First-principles data

When the reaction of Ga(C2H5)(NH2)2 with NH3 to form Ga(NH2)3 and C2H6 in the gas phase is calculated with ωB97X-D3(BJ), the Ga-N distance (new bond, first product) is 1.82 Å, the Ga–N Mayer bond order in the first product (new bond) is 1.15, the q_Hirshfeld(Ga) in product 1 is 0.57 e, the newly formed H–C bond distance in product 2 is 1.10 Å and the H–C Mayer bond order in the second product (new bond) is 0.98.